{"compound": "ordered LaGaTeSe₀.₅S₀.₅", "space_group": "No. 6", "method": "r2SCAN", "direction-averaged hole mass m_h (harmonic mean) [m₀]": 0.349, "G_Hill [GPa]": 29.34, "Hill-averaged Young's modulus [GPa]": 73.28, "LaGaTeSe–LaGaTeS mixing energy (Pm endmembers as reference) [meV atom⁻¹]": 3.494, "Poisson's ratio from the Hill-averaged bulk and shear moduli": 0.249, "isotropic aggregate V_P [km/s]": 3.809}
{"compound": "ordered Rb₀.₅Li₀.₅Br", "space_group": "No. 71", "method": "LDA", "remark": "doubtful", "direction-averaged hole mass m_h (harmonic mean) [m₀]": 0.961}
{"compound": "CuAlSeTe", "space_group": "No. 9", "method": "MS2", "direction-averaged hole mass m_h (harmonic mean) [m₀]": 0.358}
{"compound": "Ba₄GeBr₄", "space_group": "No. 12", "method": "PBEsol", "remark": "doubtful: the gap is so narrow that the bands may be inverted", "direction-averaged hole mass m_h (harmonic mean) [m₀]": 0.688}
{"compound": "BeTlSbCl₆", "space_group": "No. 143", "system": "isolated sheet, 2 layers", "method": "r2SCAN", "direction-averaged hole mass m_h (harmonic mean) [m₀]": 4.383}
{"compound": "Ga₃SeS₂", "space_group": "No. 8", "system": "isolated sheet, 1 layer", "method": "r2SCAN+D3(BJ)", "remark": "doubtful", "direction-averaged hole mass m_h (harmonic mean) [m₀]": 5.319}
{"compound": "1T-platinum disulfide", "space_group": "No. 164", "method": "HSE06+D3", "direction-averaged hole mass m_h (harmonic mean) [m₀]": 1.183}
{"compound": "ordered Rb₂In₀.₅Ga₂.₅", "space_group": "No. 44", "method": "r2SCAN", "direction-averaged hole mass m_h (harmonic mean) [m₀]": 0.923}
{"compound": "SrZn₂F₆", "space_group": "No. 162", "method": "r2SCAN", "remark": "doubtful", "direction-averaged hole mass m_h (harmonic mean) [m₀]": 5.000}
{"compound": "Mg2Zn3S4Se", "space_group": "Imm2", "method": "PBEsol", "remark": "doubtful", "direction-averaged hole mass m_h (harmonic mean) [m₀]": 0.486}
{"compound": "Te₂As₂S", "space_group": "No. 166", "system": "isolated sheet, 3 layers", "method": "r2SCAN+D3(BJ)", "direction-averaged hole mass m_h (harmonic mean) [m₀]": 1.036}
{"compound": "CdZn₂O₃", "space_group": "No. 36", "method": "PBEsol", "remark": "doubtful: the gap is so narrow that the bands may be inverted", "direction-averaged hole mass m_h (harmonic mean) [m₀]": 0.172}